DFT results

SCAN run on Ga4Te2SeS (Pm) (remark: doubtful: it includes the strain energy of another functional's geometry) finished: E_form = -0.48 eV per atom
r²SCAN run on TiZr3O8 (I4/mmm), at 2 GPa finished: lattice parameter along the a axis = 5.010 Å, lattice parameter c = 10.01 Å, ρ = 5.939 g/cm³, average nearest-neighbor distance ⟨dNN⟩ = 2.139 Å, minimum first-shell distance around Ti = 2.124 Å, distance from Ti to its farthest first-shell neighbor = 2.124 Å